Simulation summary

GW (G₀W₀@r²SCAN) predicts that the monoclinic ordered InGa0.5Al0.5Se3(1 1 0) surface [C2/c, No. 15] (8.7-Å-thick slab) has a computed E_gap of 3.10 eV.
hybrid DFT (HSE06) gives the orthorhombic Al2GaAs3(1 0 0) surface [Pmn2_1, No. 31] (10.0-Å-thick slab) a surface energy of 0.77 J m⁻².
PET-OMat-S (machine-learned potential) gives monoclinic ordered AgInS0.5Te1.5 [C2, No. 5] a mean atomic volume of 32.3 Å^3/atom.
rev-vdW-DF2 predicts that monoclinic ordered Zr0.5Ti0.5Te0.25SeS0.75 [Pm, No. 6] has a mean atomic volume of 23.1 Å^3/atom.